Simulation summary

According to MACE-MPA-0 (machine-learned potential), zircon-type scandium vanadate has a lowest zone-center optical phonon frequency (negative if imaginary) of 113.9 1/cm.
At the r2SCAN level, Sb4AlNAs4 (space group I-4) (-1% axial strain in the [110] direction) shows a lowest zone-center optical phonon frequency (negative if imaginary) of 58.36 1/cm.
At the optB88-vdW level, Cu2SnBr6 (space group R-3) (at 4 GPa) shows a lowest zone-center optical phonon frequency (negative if imaginary) of 56.69 1/cm.
According to PBEsol, K2S2O5 (space group P2_1/m) ((001) biaxial strain, ε = -0.75%) has a lowest zone-center optical phonon frequency (negative if imaginary) of 47.71 1/cm.
According to PET-MAD-S 1.6 (machine-learned potential), ordered Mg0.25Zn0.75Te0.25Se0.75 (space group Pm) (same cell size and shape as CdZn3TeSe3) has a lowest zone-center optical phonon frequency (negative if imaginary) of 54.71 1/cm.
According to MACE-MPA-0 (machine-learned potential), AgCuAl4 (space group P4/mmm) has a lowest zone-center optical phonon frequency (negative if imaginary) of 110.4 1/cm.
At the rVV10 level, NbMoSeTe3 (space group P3m1) (-1.5% biaxial strain in the (0001) plane) shows a lowest zone-center optical phonon frequency (negative if imaginary) of 21.00 1/cm.
According to HSE06, MoGeSi (space group I4mm) has a lowest zone-center optical phonon frequency (negative if imaginary) of 200.4 1/cm.
According to r2SCAN, PdPtH6 (space group R-3) has a lowest zone-center optical phonon frequency (negative if imaginary) of 128.4 1/cm.
According to rVV10, germanium selenide (GeSe) (space group R-3m) (strained +1.2% in shear between [1-100] and [11-20]) has a lowest zone-center optical phonon frequency (negative if imaginary) of 52.05 1/cm.
According to PBEsol, ordered In0.5Ga0.25Al0.25N (space group R3m) has a lowest zone-center optical phonon frequency (negative if imaginary) of 64.71 1/cm, a direction-averaged lattice contribution to the thermal conductivity at room temperature of 63.36 W/m·K, a phonon thermal conductivity perpendicular to the c-axis at room temperature of 72.79 W/m·K and a mean κ_lat of the monoisotopic crystal at room temperature of 65.17 W/m·K.
At the PBEsol level, ordered Zn0.5Cd0.5O (space group P4/mmm) shows a lowest zone-center optical phonon frequency (negative if imaginary) of -96.79 1/cm.
At the optPBE-vdW level, ordered SnS0.5Te0.5Se (space group Cm) shows a lowest zone-center optical phonon frequency (negative if imaginary) of 45.70 1/cm.
According to HSE06+D3, lead tetrachloride (PbCl4) (space group I-42m) (P = 1.5 GPa) has a lowest zone-center optical phonon frequency (negative if imaginary) of 69.94 1/cm.
At the HSE06 level, CaCoF6 (space group R-3m) (same cell size and shape as BaCoF6) shows a lowest zone-center optical phonon frequency (negative if imaginary) of -149.0 1/cm.
At the r2SCAN level, zinc antimony nitride (Zn2SbN3) (space group Cmc2_1) (same cell size and shape as Zn2PN3) shows a lowest zone-center optical phonon frequency (negative if imaginary) of 65.68 1/cm.